At the HSE06 level, tetragonal Hf3MnPd12 [P4/mmm] (+4.5% [001]/[110] shear strain) shows a density of states within about 0.4 eV of the Fermi level of 0.188 states/eV per atom, a spin polarisation near the Fermi level of 1.58 %, an energy relative to the unstrained cell of 10.17 meV/atom and a shear stress of 4.592 GPa.

At the r2SCAN+rVV10 level, MnGeSe4 [C2/m] (spins alternating (110) planes) shows a density of states within about 0.4 eV of the Fermi level of 0.257 states/eV per atom, a largest spin moment on one atom of 3.228 μB and an energy relative to the ferromagnetic start of 63.99 meV per Mn atom.

At the HSE12 level, orthorhombic Co5Al7 [Amm2] shows a density of states within about 0.4 eV of the Fermi level of 0.229 states/eV per atom, a spin polarisation near the Fermi level of -18.20 % and a largest spin moment on one atom of 1.738 μB.

At the r²SCAN level, Co10CuNi [Cm] shows a density of states within about 0.4 eV of the Fermi level of 0.797 states/eV per atom, a spin polarisation near the Fermi level of -68.47 % and a largest spin moment on one atom of 1.841 μB.

According to r²SCAN, monoclinic Mn2Co3Pt4Ni3 [P2/m] ((001)-plane biaxial strain: +4.5%, cell clamped out of plane) has a density of states within about 0.4 eV of the Fermi level of 0.815 states/eV per atom, a spin polarisation near the Fermi level of -59.97 % and a largest spin moment on one atom of 3.852 μB.

According to TM, Sc3P2Bi [P63/mmc] (-3% uniaxial strain along [0001]) (remark: doubtful: the average over energy may be far from the value at the Fermi level itself, and can even change the other way) has a density of states within about 0.4 eV of the Fermi level of 0.368 states/eV per atom.

At the optB86b-vdW level, trigonal NbPt3S3Se5 [P3m1] shows a density of states within about 0.4 eV of the Fermi level of 0.364 states/eV per atom.

According to HSE06, tetragonal CoNi12Cu3 [P4/mmm] has a density of states within about 0.4 eV of the Fermi level of 0.416 states/eV per atom, a spin polarisation near the Fermi level of -44.27 % and a largest spin moment on one atom of 2.350 μB.

According to LDA, Cu2As2SeS [Pc] has a density of states within about 0.4 eV of the Fermi level of 0.428 states/eV per atom.

According to r²SCAN, tetragonal V2PtAuNi8 [P-4m2] has a density of states within about 0.4 eV of the Fermi level of 0.968 states/eV per atom.

At the r2SCAN+D3(BJ) level, NbMo3Se7Te [P3m1] (+2% biaxial strain in the (0001) plane) (remark: doubtful: the average over energy may be far from the value at the Fermi level itself, and can even change the other way) shows a density of states within about 0.4 eV of the Fermi level of 0.239 states/eV per atom.

According to PBEsol, Nb3Mo2Ru [Cmmm] (+1.5% biaxial strain in the (001) plane) has a density of states within about 0.4 eV of the Fermi level of 0.599 states/eV per atom, an energy relative to the unstrained cell of 9.701 meV/atom and a mean in-plane stress, positive in tension of 6.655 GPa.